Calculations on outward N diffusion at stepped Ir(211) (the most weakly bound atom of an adsorbed layer of 5.5 N atoms/nm² (4 per cell), with the others left on the surface, from its most stable site up to 2.15 Å deep to that on the surface) with BEEF-vdW on rescaled rev-vdW-DF2 geometries (remark: not checked against measurements) yield a ZPE-uncorrected overall barrier of 0.36 eV.
With HSE06-D3(BJ)//r2SCAN+rVV10 with a ωB97M-V cluster correction, we obtain for the etch step (*Si)2(*SiF)Si• + SF4(g) → (*Si)2(*SiF)SiF + SF3(g) (the dangling bond taking F from SF4) on dimerized Si(100)-(2×1) with one terminal Si-F bond per dimer atom (1.18 nm² cell) (remark: r2SCAN+rVV10 missed its lab check on barriers; a structure isn't fully relaxed; semilocal DFT tends to lower or remove radicals' barriers) a max(E_later − E_earlier) over all pairs of states on the reaction pathway, desorption included of 0.37 eV.
With rev-vdW-DF2//r2SCAN+rVV10, we obtain for the etch step (*Ge)GeF3 + H(g) → *Ge• + GeHF3(g) (H• breaking the last Ge-Ge back bond) on Ge(111) with one H on each top Ge atom (1.25 nm² cell) (remark: r2SCAN+rVV10 missed its lab check on barriers; no saddle was found; semilocal DFT tends to lower or remove radicals' barriers) a largest cumulative energy rise from any state to a later one on the reaction and desorption pathway of 0.23 eV.
With RPBE//r2SCAN+rVV10, we obtain for the etch step (*O)SiF3 + HF(g) + NH3(g) → *OH + NH3(g) + SiF4(g) (HF breaking the last Si-O back bond, with NH3 as the proton's relay; once the site has reacted with 2 HF) on α-quartz SiO2(10-10) with 7.6 vicinal silanols per 100 Å² (1.31 nm² cell) (remark: r2SCAN+rVV10 missed its lab check on barriers; a better way to the gas may need less; a higher saddle may lie on the way; a proton is already shared or passed in the adsorbed state) a max(E_later − E_earlier) over all pairs of states on the reaction pathway, desorption included of 1.48 eV.
Calculations on the reaction O-H* + HfCl4 → O-HfCl3* + HCl (first ligand exchange) on chlorinated α-Al2O3(0001), with 5.1 terminal Cl and 5.1 bridging OH per nm² (1.37 nm² cell) with RPBE//r2SCAN+rVV10 (remark: r2SCAN+rVV10 missed its lab check on barriers; includes a rearrangement after desorption) yield an overall barrier E_b (biggest climb from any state to a downstream state, up to and including desorption) of 3.91 eV.
Calculations on the ligand transfer F* + B(CH3)3 → CH3* + BF(CH3)2, which hands CH3 to a top Zn atom (originally bonded to 4 F and 1 O) on fluorinated (10-10)-oriented wurtzite ZnO, fluorine areal density 11.9×10¹⁴ cm⁻² (1.34 nm² cell) with RPBE//r2SCAN+rVV10 (remark: r2SCAN+rVV10 missed its lab check on barriers; a more strongly bound state lies off this path; the surface is metastable, as it has a lower form) yield a largest cumulative energy rise from any state to a later one on the reaction and desorption pathway of 1.29 eV.
Calculations on diffusion of subsurface O toward the Si/Ti-terminated Ti5Si3(0001) surface (2.1 O atoms/nm², from its most stable site up to 2.15 Å deep to that on the surface) with BEEF-vdW on rescaled rev-vdW-DF2 geometries (remark: not checked against measurements) yield a ZPE-uncorrected overall barrier of 1.41 eV.
With r2SCAN+rVV10, we obtain for the ligand transfer F* + BBr3 → Br* + BFBr2, which hands Br to a top Hf atom (originally bonded to 6 F) on (100)-oriented HfF4 surface (1.52 nm² cell) (remark: this method missed its lab check on barriers; a lower path may exist; a more strongly bound state lies off this path) a largest cumulative energy rise from any state to a later one on the reaction and desorption pathway of 0.41 eV.
With rev-vdW-DF2, we obtain for O diffusion toward the bulk at the Pt(111) surface (the most weakly bound atom of an adsorbed layer of 4.2 O atoms/nm² (2 per cell), with the others left on the surface, from its most stable site on the surface to that up to 2.15 Å deep) (remark: not checked against measurements) a ZPE-uncorrected overall barrier of 1.54 eV, a zero-point energy correction to the barrier of 0 eV and an attempt frequency at 300 °C of 4.9e+12 s⁻¹.
Calculations on F migration toward the Al-terminated (100) face of NiAl from below (1.5 F atoms/nm², from its most stable site up to 2.15 Å deep to that on the surface) with rev-vdW-DF2 (remark: not checked against measurements) yield a ZPE-uncorrected overall barrier of 0.55 eV, a zero-point energy correction to the barrier of -0.02 eV and an attempt frequency at 300 °C of 5.7e+12 s⁻¹.
With r2SCAN+rVV10, we obtain for the reaction O-H* + O-In(NMe2)2* → (O)2In(NMe2)* + HNMe2 (later ligand exchange; following O-H* + In(NMe2)3 → O-In(NMe2)2* + HNMe2; the grafted In is bonded to two O of the surface) on hydroxylated bixbyite In2O3(111), with 3.4 bridging OH per nm² (1.78 nm² cell) (remark: this method missed its lab check on barriers; other bonds change too; the path ends above the lowest product, and the step's own rise may be far lower) a max(E_j − E_i) over all states i and later states j of the reaction path, including the desorbed state of 2.18 eV.
Calculations on N diffusion toward the bulk at the Cu(100) surface (the most weakly bound atom of an adsorbed layer of 5.1 N atoms/nm² (3 per cell), with the others left on the surface, from its most stable site on the surface to that up to 2.15 Å deep) with rev-vdW-DF2 (remark: not checked against measurements; metastable, as a structure with two adatoms bonded lies lower) yield a ZPE-uncorrected overall barrier of 1.37 eV, a zero-point energy correction to the barrier of -0.03 eV and an attempt frequency at 300 °C of 5.9e+12 s⁻¹.